{"compound": "CaF₂ (calcium fluoride)", "space_group": "No. 225", "system": "fluorine–oxygen defect pair (Fᵢ–O(F))", "method": "HSE06 hybrid DFT", "remark": "O_F–F_i(+2) has rearranged away from the named sites; the host may rearrange around O_F(+2)", "binding energy ((O(F)–Fᵢ)²⁺ from O(F)²⁺ + Fᵢ⁰, positive means attraction) [eV]": 1.35}
{"compound": "LaP₃O₉ (lanthanum metaphosphate)", "space_group": "No. 20", "system": "(110) surface plane, outermost layer LaO, subsurface 2 O", "method": "r2SCAN meta-GGA", "surface relaxation Δz of the outer O atoms (relative to the slab center, outward positive) [Å]": -0.01, "surface relaxation Δz of the outer La atoms (relative to the slab center, outward positive) [Å]": -0.30}
{"compound": "Ca(VₓAl₁₋ₓ)₂O₄ (x = 0.25)", "space_group": "No. 62", "system": "substitutionally disordered alloy", "method": "r2SCAN+U", "energy of mixing [meV/atom]": 11.7, "enthalpic interaction parameter [eV per shared site]": 0.218, "ρ_calc [g/cm^3]": 4.15, "excess volume relative to Vegard's law [%]": 0.2}
{"compound": "HfSiO₄ (hafnium silicate)", "space_group": "No. 141", "system": "nitrogen–boron defect pair (N(O)–B(Si))", "method": "HSE06 hybrid DFT", "remark": "B_Si–N_O(+4) has rearranged away from the named sites", "magnetic moment (q = +4) [μ_B]": 0}
{"compound": "Ca3Al2P4", "space_group": "C2/c", "system": "(10-1) surface, ending in Al over CaP, from the bulk band edges", "method": "HSE06 hybrid DFT", "ionization potential (IP) [eV]": 4.31}
{"compound": "Zn₄P₆ON₁₂ (211) surface", "space_group": "No. 217", "system": "outermost layer a half-occupied layer of N, subsurface N and, on the other side, outermost layer a half-occupied layer of N, subsurface 2 P", "method": "r2SCAN meta-GGA", "mean surface energy γ [J/m²]": 2.19, "directionally averaged mean tensile surface stress f [N/m]": -0.9}
{"compound": "Mg₆GaGe₂ (001) surface", "space_group": "No. 71", "system": "outermost layer Mg₂Ge, subsurface Mg₂Ga", "method": "r2SCAN meta-GGA", "surface relaxation Δz of the outer Mg atoms (relative to the slab center, outward positive) [Å]": -0.07, "surface relaxation Δz of the outer Ge atoms (relative to the slab center, outward positive) [Å]": -0.03}
{"compound": "Ag2ZnSiS4", "space_group": "Pc", "system": "Fe on Zn's site", "method": "HSE06 hybrid DFT", "(0/+) CTL above the VBM [eV]": 0.28, "(0/+) CTL below the CBM [eV]": 2.67, "(-/0) CTL above the VBM [eV]": 2.87, "(-/0) CTL below the CBM [eV]": 0.09}
{"compound": "C₅H₈O₅Zn (100) surface", "space_group": "No. 14", "system": "outermost layer H, subsurface H", "method": "r2SCAN+rVV10", "E_cleav [meV/Å^2]": 13.5, "azimuthally averaged tensile surface stress [N/m]": 0.0}
{"compound": "diamond-cubic carbon", "system": "carbon-vacancy-assisted migration of carbon-site tin, charge state -2", "method": "HSE06 hybrid DFT", "remark": "r2SCAN's barrier changed by -0.90 eV from the smaller supercell to the larger, so it may not be converged in the cell's size", "migration barrier for 3D percolation [eV]": 10.14, "maximum saddle-point energy of jumps in which the solute moves [eV]": 10.14}
{"compound": "DyCu₂Ge₂ (101) surface", "space_group": "No. 139", "system": "outermost layer a half-occupied layer of Dy, subsurface Cu", "method": "r2SCAN meta-GGA", "surface relaxation Δz of the outer Dy atoms (relative to the slab center, outward positive) [Å]": -0.39}
{"compound": "PrMoO4Br", "space_group": "P-1", "system": "(001) surface, ending in Br over O", "method": "r2SCAN meta-GGA", "remark": "4f levels left out", "azimuthally averaged tensile surface stress [N/m]": 1.2}